DFT results

We ran r²SCAN+rVV10 on Zr₄GeTe₄ (space group No. 12) and found that its dip position in the reflection spectrum is 430 nm and its dip reflectivity R_dip is 34 %.
When La₂EuPt₃Pb₃ (space group No. 38) is calculated with DFT (r2SCAN), the Pb 6p partial density of states at the Fermi level per eV per Pb atom is 0.31.
When Mg₂VO₃(PO₄) (space group No. 8) is calculated with DFT (r2SCAN), the C11 is 152 GPa, the C12 is 73.7 GPa, the C13 is 89.8 GPa, the C22 is 177 GPa, the C23 is 101 GPa and the C33 is 205 GPa.
When MnVTe₃ (space group No. 11) is calculated with r²SCAN+rVV10, the plasma frequency is 2.16 eV, the rms band velocity at the Fermi level is 3.50 ×10⁵ m/s, the resistivity–mean free path product (ρλ) is 39.9 ×10⁻¹⁶ Ω m², the ħω_p,min is 1.78 eV, the maximum plasma frequency is 2.53 eV and the resistivity scaling figure of merit ρλ for the best axis is 31.4 ×10⁻¹⁶ Ω m².